Calculated properties

Q: What does hybrid DFT (HSE06) give for the (11-20) surface of ZnAlAsSe (R3m) (6.0 Å film)?
A: The calculated bandgap energy is 1.8 eV.

Q: What does evGW0@r²SCAN give for cubic SrCaSi (F-43m)?
A: The calculated bandgap energy is 1.2 eV.